Simulation summary

one-shot HSE06 on r2SCAN+rVV10 orbitals and geometries gives an antipolar Pbca Hf$_{0.5}$Zr$_{0.5}$O$_{2}$ (211) slab in vacuum (5 cation layers) (indices in the a, b, c = 10.0, 5.2, 5.1 Å setting, Hf/Zr alternating plane by plane, after adsorption of 4 H$_{2}$O per side per 90 Å² cell) (remark: not checked against measurements) a total energy referenced to the bulk monoclinic (P21/c) crystal and isolated H$_{2}$O molecules at T = 0 K of 156.7 meV per cation and an energy of the uncleaved crystal above the bulk monoclinic phase (space group P21/c) of 54.8 meV per cation.
r2SCAN+rVV10 predicts that an antipolar Pbca HfO$_{2}$ (100) slab in vacuum (6 cation layers) (top and bottom surfaces each with 3 H$_{2}$O added per 26 Å², Miller indices of the 10.0 × 5.2 × 5.0 Å cell) (remark: not checked against measurements) has a total energy referenced to the bulk monoclinic (P21/c) crystal and isolated H$_{2}$O molecules at T = 0 K of -112.3 meV per cation and an energy of the uncleaved crystal above the bulk monoclinic phase (space group P21/c) of 24.0 meV per cation.
r2SCAN on r2SCAN+rVV10 geometries gives a freestanding (100)-oriented monoclinic ZrO$_{2}$ (P21/c) thin film with a thickness of 6 cation layers (each surface carrying 4 added H$_{2}$O per 28 Å²) (remark: not checked against measurements) a total energy referenced to the bulk monoclinic (P21/c) crystal and isolated H$_{2}$O molecules at T = 0 K of -246.7 meV per cation.